DFT results

crystal, functional, result
P63mc PbI2(0001) [4H polytype] on Fdd2 Ba3P4(010), r2SCAN+rVV10 with HSE06 band edges, valence band step from Ba3P4 to PbI2 -1.76 eV; conduction band step from Ba3P4 to PbI2 -0.635 eV
Sr2Sn(100)/InBO3(10-11) heterointerface, r2SCAN+rVV10 with HSE06 band edges, valence band step from InBO3 to Sr2Sn 4.55 eV; conduction band step from InBO3 to Sr2Sn 0.318 eV
Bi2Se3(0001)/rhombohedral GeTe(11-20) heterointerface, r2SCAN+rVV10 with HSE06 band edges, valence band step from GeTe to Bi2Se3 -0.902 eV; conduction band step from GeTe to Bi2Se3 -1.39 eV
Sr2Ta2O7(010)/CuGaSe2(110) heterointerface, r2SCAN+rVV10 with HSE06 band edges, valence band step from CuGaSe2 to Sr2Ta2O7 -3.17 eV; conduction band step from CuGaSe2 to Sr2Ta2O7 -0.176 eV